DFT results

Hf6CN (P312) by PBEsol -> aggregate shear-wave velocity VS 2.464 km s⁻¹, θD from elastic constants 316.2 K
MgY2Zn3Cd (Cm) by r2SCAN -> aggregate shear-wave velocity VS 2.428 km s⁻¹, θD from elastic constants 292.1 K
Ti2TaNbSe8 (Cm) by PET-OMAD-S (machine-learned potential) -> aggregate shear-wave velocity VS 2.214 km s⁻¹, θD from elastic constants 253.6 K
Y5Sc3As4P4 (C2/m) by PET-OMAD-S (machine-learned potential) -> aggregate shear-wave velocity VS 3.371 km s⁻¹, θD from elastic constants 400.8 K
Cu2Pt3Ag4 (Imm2) by EAM (force field) -> aggregate shear-wave velocity VS 1.927 km s⁻¹, θD from elastic constants 262.7 K
Cu8Ti2Pt (C2/m) by EAM (force field) -> aggregate shear-wave velocity VS 1.744 km s⁻¹, θD from elastic constants 250.4 K
K4LiAg3Se4 (I-42m) by PET-MAD-S 1.6 (machine-learned potential) -> aggregate shear-wave velocity VS 1.829 km s⁻¹, θD from elastic constants 205.0 K
IrRu3O8 (Immm) by r2SCAN -> aggregate shear-wave velocity VS 3.614 km s⁻¹, θD from elastic constants 552.3 K
W5Ta3Mo (Imm2) by MACE-MPA-0 (machine-learned potential) -> aggregate shear-wave velocity VS 2.646 km s⁻¹, θD from elastic constants 346.0 K
Hg8Se3STe4 (C2) by Stillinger-Weber (force field) -> aggregate shear-wave velocity VS 1.425 km s⁻¹, θD from elastic constants 152.8 K
CdHg2Zn3Te6 (P31m) by MACE-MPA-0 (machine-learned potential) -> aggregate shear-wave velocity VS 1.616 km s⁻¹, θD from elastic constants 167.6 K
BeCd3TeSe3 (R3m) by PET-MAD-S 1.6 (machine-learned potential) -> aggregate shear-wave velocity VS 1.909 km s⁻¹, θD from elastic constants 212.7 K
Cd4Hg6Se4Te5S (Pm) by PET-OMat-S (machine-learned potential) -> aggregate shear-wave velocity VS 1.445 km s⁻¹, θD from elastic constants 150.4 K
NiPt7Al4 (Pm) by EAM (force field) (remark: doubtful: it relaxed to a cell whose proportions differ from the given one's by over 8%) -> aggregate shear-wave velocity VS 2.037 km s⁻¹, θD from elastic constants 279.2 K
Pt12SiGe3 (Cm) by PET-OMat-S (machine-learned potential) -> aggregate shear-wave velocity VS 1.590 km s⁻¹, θD from elastic constants 214.4 K
Hf3TiNi4Ga2Bi2 (C2) by SevenNet-l3i5 (machine-learned potential) -> aggregate shear-wave velocity VS 1.787 km s⁻¹, θD from elastic constants 226.6 K
FeCoNi5Pt (Immm) by EAM (force field) -> aggregate shear-wave velocity VS 2.515 km s⁻¹, θD from elastic constants 375.5 K
HfTiRh2Si2 (Pmn2_1) by r2SCAN -> aggregate shear-wave velocity VS 3.383 km s⁻¹, θD from elastic constants 455.1 K
FeCo3Pt4Ni6 (Pm) by EAM (force field) -> aggregate shear-wave velocity VS 2.059 km s⁻¹, θD from elastic constants 301.1 K
BaSrSnO4 (Cmc2_1) by rigid-ion Morse (force field) (remark: doubtful) -> aggregate shear-wave velocity VS 2.911 km s⁻¹, θD from elastic constants 385.8 K
Be2GeSiAsP3 (P1) by r2SCAN -> aggregate shear-wave velocity VS 4.557 km s⁻¹, θD from elastic constants 575.4 K
BaSrCa2Cu2N2 (Amm2) by PBEsol -> aggregate shear-wave velocity VS 2.475 km s⁻¹, θD from elastic constants 293.9 K
Co2Pd5AuNi6 (C2) by PET-OMat-S (machine-learned potential) -> aggregate shear-wave velocity VS 2.416 km s⁻¹, θD from elastic constants 342.7 K
In3Ga2P5 (I-4m2) by PBEsol -> aggregate shear-wave velocity VS 2.894 km s⁻¹, θD from elastic constants 336.6 K